DFT results

According to r2SCAN+D3(BJ), TiWO5 (Pmn21) (+0.8% biaxial strain in the (001) plane) has a computed smallest direct gap of 2.343 eV.
According to PBEsol, tetragonal CrN (I4/mmm) ((001) biaxial strain, ε∥ = +2.4%, ε⊥ = 0) (remark: doubtful) has a density of states N(E) averaged over approximately EF ± 0.4 eV of 0.600 states/eV per atom.
At the PBE level, rhombohedral In5AsSb4 (R3m) shows a formation enthalpy of -0.13 eV/atom.
According to PBEsol, orthorhombic HfTa (Cmmm) (shear strain of +4.5% between the [001] and [010] directions) has a density of states N(E) averaged over approximately EF ± 0.2 eV of 1.700 states/eV per atom and a ⟨vF⟩ of 4.007 10⁵ m/s.